Calculated properties

formula & case & functional & remark & result \\
\hline
(100) surface of LiF & ligand transfer F* + Ti(NMe2)4 → NMe2* + TiF(NMe2)3, which hands NMe2 to a top Li atom (originally bonded to 5 F), 1.18 nm² supercell & r2SCAN+rVV10 & - & length of the new N-Li bond in the product 2.27 Å \\
cleavage of the Si-C bond of SiF$_3$-C$_2$H$_5$ by water in aqueous solution, with SiF$_3$-C$_2$H$_5$ as a cluster model of a low-k film as made or after a plasma & neat H₂O, 3 added explicit H₂O, associative route other than the lowest-lying one located & PBE0-D3(BJ)/SMD//B3LYP-D4 & this method missed its lab check & Gibbs energy barrier at 25 °C (largest rise from the reactants or any minimum reached first) 142.6 kJ/mol \\
GaP (space group F-43m) doped with 7.7×10²⁰ cm⁻³ Cd occupying 3.12% of the Ga sublattice & periodically doped with neutral impurities, r2SCAN cell parameters from before doping, excluding SOC & HSE06 on r2SCAN geometries & not checked against measurements & dopant scattering potential for holes (rms matrix element times cell volume, between states 0.58 Å⁻¹ apart and 0.27 eV from the band edge) 84 eV Å³ \\
an O vacancy with added F near the interface of amorphous SiO2 on amorphous InGaZnO4 & 0.1 Å into the amorphous SiO2 from interface 2 & r²SCAN & one site in one model; a nearby site is lower; a lower state of another sort isn't counted; not checked against measurements & binding energy (positive if bound) relative to interstitial F 3.8 Å into the amorphous SiO2 (Fermi level at the VBM of amorphous InGaZnO4) 4.10 eV; binding energy (positive if bound) relative to interstitial F 3.8 Å into the amorphous SiO2 (Fermi level at mid-gap of amorphous InGaZnO4) 4.10 eV \\